{"compound": "amorphous organosilicate dielectric (SiCOH) with a CH2 bridge fraction of 0.25 (model composition Si32C16O48H32)", "system": "one N2 molecule, at one cell's bottleneck, in a ring of 7 Si and 7 O atoms, centred 2.47 Å from the nearest atom of the undisturbed glass, closest contact N to O 2.69 Å, at the transition state", "method": "r2SCAN+rVV10", "remark": "the glass is a bond-switching model", "highest harmonic frequency of the guest (host atoms fixed) [cm-1]": 2490, "2nd highest harmonic normal-mode frequency of the gas species with the glass network fixed [cm-1]": 240, "harmonic wavenumber ν̃ of the 3rd highest guest mode in a rigid glass matrix [cm-1]": 220, "guest harm. vib. freq. (4th highest, glass fixed) [cm-1]": 190, "guest harm. vib. freq. (5th highest, glass fixed) [cm-1]": 160}
{"compound": "amorphous mixed oxide of indium, gallium and zinc in the atomic proportions 3:1:1", "system": "In atom (bonded to 5 O; 2.71 Å from the defect) at interstitial H (charge -1; as a hydroxyl; nearest metals In at 2.7 Å, In at 2.7 Å, In at 2.9 Å, In at 3.0 Å and Ga at 3.0 Å)", "method": "HSE06 on r2SCAN geometries", "remark": "such values missed their lab check, which had only other elements; a learned potential made the glass; metals trap two of the electrons, and in HSE06 such forms are almost never as stable as charge +1", "C_Q (e²qQ/h) of ¹¹⁵In [MHz]": 281}
{"compound": "gas-phase dissociation Ni(dmap)2 → Ni(dmap) + dmap", "system": "dmap: 1-dimethylamino-2-propoxo", "method": "r2SCAN-D4//ωB97X-D3(BJ)", "remark": "not checked against measurements; the double hybrid and the other functionals disagree", "energy required to break the bond at T = 0 K [eV]": 4.50}
{"compound": "amorphous mixed oxide of indium, gallium and zinc in the atomic proportions 10:1:1", "system": "O atom (of a hydroxyl; neighbours In at 2.24 Å (which has 6 O), In at 2.28 Å (6 O), In at 2.36 Å (6 O); H at 0.974 Å; 0.97 Å from the defect) at interstitial H (charge +1; as a hydroxyl; nearest metals In at 2.5 Å, In at 2.6 Å, In at 2.7 Å, In at 2.9 Å and In at 3.1 Å)", "method": "LAK ΔSCF on r2SCAN geometries", "remark": "a learned potential made the glass; includes a lasting rearrangement of the glass; without the cell's charged background, about 0.2 eV higher per unit of positive charge", "core-electron binding energy shift ΔCEBE of O 1s from the O mean in the defect-free film [eV]": 2.12}